Computed values

gaseous Fe(dmp)3, dmp: 3-dimethylaminopropyl by PBE0-D3(BJ) (remark: a ground state's spin is unsure) → energy of the sextet relative to the quartet 36.4 kJ/mol, energy of the doublet relative to the quartet 75.4 kJ/mol